Computed values

r2SCAN gives Mg on Zr's site in amorphous ZrB2 (mean over sites) (remark: a learned potential made the glass) a Bader charge of Mg of 1.63 e, a Bader volume of Mg of 5.5 Å³, a magnetic moment of Mg of 0 μB and a distance from Mg to its nearest atom of 2.41 Å.
r2SCAN predicts that Mg replacing Ti (Mg_Ti) in Ti2AlC (space group No. 194) has a Bader charge of Mg of 1.62 e, a magnetic moment of Mg of 0 μB, a relaxation volume of 3.5 Å³, a shortest Mg-C distance of 2.24 Å and a shortest Mg-Al distance of 2.89 Å.